DFT results

Task: estimate the r²SCAN+rVV10 result for CuAl (001) on a Pt2Si3 (10-10) substrate.
Answer: work of separation 2.45 J/m², shortest distance across 2.23 Å and contact potential -0.52 eV